DFT results

| crystal | symmetry | system | theory | remark | substitution energy [eV] |
|---|---|---|---|---|---|
| L12 Rh₃V | - | In incorporated on the vanadium sublattice (In_V), 1-in-8 replacement | vdW-DF-cx | doubtful: it includes the strain energy of another functional's geometry | 0.9 |
| stannite-type Cu₂HgSe₄Sn | - | vanadium incorporated on the Sn sublattice, 1-in-5 replacement | GGA-PBEsol | - | 0.0 |
| Cr₄HfW | F4̄3m, #216 | Mn incorporated on the Cr sublattice (MnCr), 1-in-16 replacement | MACE-MPA-0 (machine-learned potential) | - | -0.2 |
| Ag₂GeHgS₃Te | Cm, #8 | P incorporated on the Te sublattice (PTe), 1-in-4 replacement | GGA-PBEsol | doubtful: it includes the strain energy of another functional's geometry | 0.6 |
| Mo2VSnS8 | P3m1 | Sb substituting for Mo (site 1 of 2), 1 in 6 | SOGGA | doubtful: it includes the strain energy of another functional's geometry | 4.4 |
| Ba₃O₉Pt₂Sr | P3̄m1, #164 | Cs incorporated on the Ba sublattice (CsBa) (9-fold site), 1-in-6 replacement | GGA-PBEsol | - | 3.9 |
| Ti3IrCo2 | P4/mmm | Mn substituting for Co, 1 in 8 | PET-OMat-S (machine-learned potential) | - | -0.2 |
| ScAg2ZnF7 | Imm2 | Cd substituting for Zn, 1 in 4 | GGA-PBEsol | - | 0.8 |
| Nb3Ni | Pm-3n | Pt substituting for Ni, 1 in 8 | r²SCAN | - | -1.6 |
| ordered SrPd₂P₀.₅Sb₁.₅ | P4̄m2, #115 | Sn incorporated on the Sb sublattice (SnSb) (4-fold site), 1-in-12 replacement | HSE06 | doubtful: it includes the strain energy of another functional's geometry | 0.2 |
| TaMoRu3Pt3 | P-6m2 | Cu substituting for Pt, 1 in 9 | PET-OMat-S (machine-learned potential) | - | 1.0 |
| Sb₂Se₂Te | R3̄m, #166 | S incorporated on the Se sublattice (SSe), 1-in-14 replacement | HSE06+D3(BJ) | doubtful: it includes the strain energy of another functional's geometry | 0.0 |
| Cl₆Cs₂LiTl | Fm3̄m, #225 | Na incorporated on the Li sublattice (NaLi), 1-in-4 replacement | SCAN | doubtful: it includes the strain energy of another functional's geometry | -0.1 |
| rock-salt aluminum nitride | - | Cr incorporated on the Al sublattice (CrAl), 1-in-27 replacement | r²SCAN | doubtful | 1.4 |
| AgAu₂Pd₃Sn₆ | C2/m, #12 | Cd incorporated on the Sn sublattice (CdSn) (next to 2 Ag, 1 Au and 3 Pd), 1-in-18 replacement | PET-MAD-S 1.6 (machine-learned potential) | - | 0.1 |
| SrIn6Ga2 | P4/mmm | Tl substituting for Ga, 1 in 8 | r²SCAN | - | 0.4 |
| ordered Hg₀.₇₅Zn₀.₂₅Se | I4̄2m, #121 | Tl incorporated on the Hg sublattice (TlHg) (site 2 of 2), 1-in-12 replacement | PET-OMat-S (machine-learned potential) | - | 0.1 |
| SbSeO | - | Pb substituting for Sb in a sheet, 1 in 10 | mBEEF | doubtful: it includes the strain energy of another functional's geometry | 0.2 |
| spinel magnesium orthosilicate | - | Sb incorporated on the Mg sublattice (SbMg), 1-in-16 replacement | GGA-PBEsol | - | 7.4 |
| AsNi₂ | Fm3̄m, #225 | Fe incorporated on the Ni sublattice (FeNi), 1-in-16 replacement | LDA | doubtful: it includes the strain energy of another functional's geometry | 0.2 |
| rhombohedral antimony telluride | R3̄m, #166 | B incorporated on the Sb sublattice (BSb), 1-in-14 replacement | MS-B86bl | doubtful: it includes the strain energy of another functional's geometry | 1.8 |
| α-bismuth selenide | - | Lu incorporated on the Bi sublattice (LuBi), 1-in-14 replacement | LDA | doubtful: it includes the strain energy of another functional's geometry | -3.4 |
| AgFRaS | P4/nmm, #129 | Zn incorporated on the Ag sublattice (ZnAg), 1-in-8 replacement | HSE06 | doubtful: it includes the strain energy of another functional's geometry | 0.8 |
| Cu2O | Pn-3m | Re substituting for Cu, 1 in 16 | GGA-PBEsol | - | 3.2 |